AlNbO₃ in P-6m2, (10-12) facet by r2SCAN (remark: may be polar) => surface energy 2.23 J/m²
RbKPbSnBr2Cl4 in P-1, (101) surface by r2SCAN+rVV10 => surface energy 0.25 J/m²
Na₂Zr₇N₁₀ in P2₁/m, (001) facet by r2SCAN (remark: may be polar) => surface energy 1.94 J/m²
LiHfCu₄ in F-43m, (211) facet by r2SCAN => surface energy 1.69 J/m²